Simulation summary

Au$_2$MnZr$_6$ (space group P$\bar{6}$2m) was studied in r2SCAN meta-GGA, where its average atomic basin volume of zirconium from Bader analysis equals 17.6 Å^3, its average atomic basin volume of manganese from Bader analysis equals 21.7 Å^3 and its average atomic basin volume of gold from Bader analysis equals 28.7 Å^3.
Within r2SCAN meta-GGA, ZnNi (space group C2/m) is found to have an average atomic basin volume of nickel from Bader analysis of 12.0 Å^3 and an average atomic basin volume of zinc from Bader analysis of 11.3 Å^3.
Within r2SCAN+rVV10, MoW$_2$Se$_2$S$_4$ (space group P3m1) is found to have an average atomic basin volume of tungsten from Bader analysis of 13.3 Å^3, an average atomic basin volume of molybdenum from Bader analysis of 12.6 Å^3, an average atomic basin volume of selenium from Bader analysis of 24.2 Å^3 and an average atomic basin volume of sulfur from Bader analysis of 21.9 Å^3.
Within r2SCAN meta-GGA, RbTmO2 (space group R-3m) is found to have an average atomic basin volume of rubidium from Bader analysis of 22.2 Å^3, an average atomic basin volume of thulium from Bader analysis of 12.6 Å^3 and an average atomic basin volume of oxygen from Bader analysis of 15.3 Å^3.
OsPr$_3$O$_7$ (space group Cmcm) was studied in r2SCAN meta-GGA, where its average atomic basin volume of praseodymium from Bader analysis equals 17.0 Å^3, its average atomic basin volume of osmium from Bader analysis equals 10.8 Å^3 and its average atomic basin volume of oxygen from Bader analysis equals 13.7 Å^3.
Mn$_2$Y$_2$GeSiC (space group Cm) was studied in r2SCAN meta-GGA, where its average atomic basin volume of yttrium from Bader analysis equals 15.0 Å^3, its average atomic basin volume of manganese from Bader analysis equals 13.3 Å^3, its average atomic basin volume of germanium from Bader analysis equals 23.7 Å^3, its average atomic basin volume of silicon from Bader analysis equals 22.6 Å^3 and its average atomic basin volume of carbon from Bader analysis equals 15.1 Å^3.
Within r2SCAN+U+rVV10, CoK$_3$Br$_5$ (space group I4/mcm) is found to have an average atomic basin volume of potassium from Bader analysis of 21.8 Å^3, an average atomic basin volume of cobalt from Bader analysis of 13.6 Å^3 and an average atomic basin volume of bromine from Bader analysis of 40.1 Å^3.
Within r2SCAN meta-GGA, Ni$_5$GeP (space group P4/mmm) is found to have an average atomic basin volume of nickel from Bader analysis of 10.7 Å^3, an average atomic basin volume of germanium from Bader analysis of 12.8 Å^3 and an average atomic basin volume of phosphorus from Bader analysis of 12.5 Å^3.
Ba$_3$RuC$_3$N$_3$ (space group P6$_3$/m) was studied in r2SCAN meta-GGA, where its average atomic basin volume of barium from Bader analysis equals 28.1 Å^3, its average atomic basin volume of ruthenium from Bader analysis equals 27.7 Å^3, its average atomic basin volume of carbon from Bader analysis equals 11.1 Å^3 and its average atomic basin volume of nitrogen from Bader analysis equals 20.9 Å^3.
Within r2SCAN meta-GGA, CuTlPS$_3$ (space group P2$_1$/c) is found to have an average atomic basin volume of thallium from Bader analysis of 31.2 Å^3, an average atomic basin volume of copper from Bader analysis of 15.1 Å^3, an average atomic basin volume of phosphorus from Bader analysis of 11.1 Å^3 and an average atomic basin volume of sulfur from Bader analysis of 26.7 Å^3.
Within r2SCAN meta-GGA, Ag$_2$CuCa$_3$ (space group Pnma) is found to have an average atomic basin volume of calcium from Bader analysis of 16.6 Å^3, an average atomic basin volume of copper from Bader analysis of 25.0 Å^3 and an average atomic basin volume of silver from Bader analysis of 40.8 Å^3.
Within r2SCAN meta-GGA, In$_5$Ru$_2$Y$_4$ (space group P2/m) is found to have an average atomic basin volume of yttrium from Bader analysis of 16.6 Å^3, an average atomic basin volume of ruthenium from Bader analysis of 24.6 Å^3 and an average atomic basin volume of indium from Bader analysis of 30.0 Å^3.